compound  space group  functional  cell volume per atom [Å³/atom]
Pb2HfRuO6  C2/m, #12  PBEsol  12.9